First-principles data

In2Te3 [Cc], elements: metals
functional: r2SCAN+rVV10
remark: another defect is cheaper
minimum anti-site pair energy: 2.34 eV

ordered Mg0.5Zn0.5O [P3m1, #156]
functional: r²SCAN
minimum anti-site pair energy: -0.01 eV

Fe-Co compound Fe3Co5 [P4/mmm, #123], elements: metals
functional: r²SCAN
minimum anti-site pair energy: 0.08 eV

MnGa2 [P4/mmm]
functional: r²SCAN
minimum anti-site pair energy: 1.50 eV

Ti-Co-Ga compound Ti3Co4Ga [P4/mmm, #123], elements: metals
functional: r²SCAN
minimum anti-site pair energy: -0.40 eV

Cr3RhN [Pm-3m]
functional: r²SCAN
minimum anti-site pair energy: 1.95 eV

CsCdP [P63/mmc], elements: metals
functional: r²SCAN
minimum anti-site pair energy: 2.62 eV

Cu12Sb3AsS16 [Amm2, #38]
functional: HSE
minimum anti-site pair energy: -0.04 eV

CaZrNi2As2 [P63/mmc]
functional: r2SCAN+rVV10
minimum anti-site pair energy: 1.01 eV

Ho-Ga compound HoGa [Pm-3m, #221]
functional: r²SCAN
minimum anti-site pair energy: 2.28 eV

MnGaGe (manganese gallium germanide) [P4/nmm, #129]
functional: r²SCAN
minimum anti-site pair energy: 0.19 eV

K2Cu2HfSe4 [C2/m]
functional: r²SCAN
minimum anti-site pair energy: 1.55 eV

Fe4CoSi (iron cobalt silicide) [P4/mmm, #123]
functional: r²SCAN
minimum anti-site pair energy: -0.05 eV

Fe-Ni compound FeNi4 [I4/m, #87]
functional: r²SCAN
minimum anti-site pair energy: -0.04 eV

AgInMo2O8 (silver indium molybdenum oxide) [P2/c, #13], elements: metals
functional: HSE
minimum anti-site pair energy: 1.32 eV